DFT results

When P substituting for Co at the coincidence interface of B20 CoSi(001) with Ta-terminated WC-type TaN(0001) (most stable site, one solute atom per 1.54 nm², matched at 8:21 surface cells, rotated by 0°, TaN strained by -0.5% and -1.5%) is calculated with r²SCAN (remark: an idealized interface, with no sites tried inside the TaN; r2SCAN probably overstates its magnetism; a lower, rearranged form isn't counted; the host has moments that may be an artifact; the interface was relaxed in a higher electronic state), the shortest P-Co distance from the solute is 2.21 Å, the shortest P-Ta distance from the solute is 2.41 Å, the shortest P-Si distance from the solute is 2.46 Å, the Bader charge of the P solute is -0.96 e and the Voronoi volume of the P solute is 12.9 Å³.